DFT (r2SCAN) predicts that Pt$_{2}$LiNa$_{3}$O$_{6}$ in C2/m has a m*$_{DOS}$ (electrons) of 2.4 m0, an effective DOS N$_{c}$ (T = 300 K) of 9.1e+19 cm⁻³, an energy of the next conduction band above the lowest one of 0.39 eV, a valence-band hole effective mass of 2.3 m0, a valence-band density-of-states effective mass of 4.7 m0 and a hole effective density of states (Nv) at 300 K of 2.6e+20 cm⁻³.
DFT (r2SCAN) gives Pt$_{3}$W in Pmmn a density of states at the Fermi level with spin-orbit coupling of 0.65 per eV per atom and an E$_{coh}$ (SOC) of 6.02 eV atom⁻¹.
DFT (r2SCAN) predicts that AuZr$_{2}$ in I4/mmm has a Zr 4d PDOS per atom integrated over occupied states of 3.1, a centroid of the occupied Zr 4d PDOS (E$_{F}$ = 0) of -1.77 eV, an Au 5d PDOS per atom integrated over occupied states of 9.5 and a centroid of the occupied Au 5d PDOS (E$_{F}$ = 0) of -5.33 eV.
DFT (r2SCAN) gives Mo$_{2}$WNb in F-43m a real part of the relative permittivity at 633 nm of -2.8 and an ε$_{2}$ at 633 nm of 26.
r²SCAN+U shifted to the HSE06 gap predicts that Ba3NiGe2O8 in P-3m1 has a direct absorption edge (α = 1 μm⁻¹) of 5.29 eV, a computed onset–gap separation (E$_{onset}$ − E$_{gap}$) of 0.11 eV, a direct absorption edge (α = 10 μm⁻¹) of 5.76 eV, a coefficient of direct absorption for 589 nm light of 0.00 per μm and a photovoltaic efficiency limit of a 0.5 μm film from direct optical transitions of 0.0 %.
r²SCAN+rVV10 predicts that PaCs$_{3}$Te$_{4}$ in Cmmm has a m$_{e}$* along c of 2.6 m0.
DFT (r2SCAN) gives La3Zn4Ga4 in Immm an incompressibility of 72 GPa.
DFT (r2SCAN) gives Na3Y3IrO8 in R-3m a m*$_{DOS}$ (electrons) of 9.9 m0, an effective DOS N$_{c}$ (T = 300 K) of 7.8e+20 cm⁻³, an energy distance to the next-lowest conduction band with the same spin orientation of 1.83 eV, a valence-band hole effective mass of 4.6 m0, a valence-band density-of-states effective mass of 7.7 m0 and a hole effective density of states (Nv) at 300 K of 5.4e+20 cm⁻³.
r²SCAN+rVV10 gives Bi$_{4}$Cu$_{3}$La$_{3}$ in I-43d a Bi 6s PDOS per atom integrated over occupied states of 1.7, an occupied Bi 6s band center relative to the valence band maximum of -10.79 eV, a Bi 6p PDOS per atom integrated over occupied states of 3.6 and an occupied Bi 6p band center relative to the valence band maximum of -2.35 eV.
r²SCAN+rVV10 gives PdHCl5 in Cm a computed energy gap of 0.00 eV.
DFT (r2SCAN) predicts that GaAgHf in P-6m2 has a L* of 76, an a* of 4, a yellowness (b*) of 5 and a metric chroma C*$_{ab}$ of 7.
hybrid DFT (HSE06) predicts that Cs$_{2}$HAsO$_{4}$·2H$_{2}$O in P2$_{1}$/c has a computed smallest direct gap of 6.08 eV and a computed band gap including spin-orbit coupling of 6.06 eV.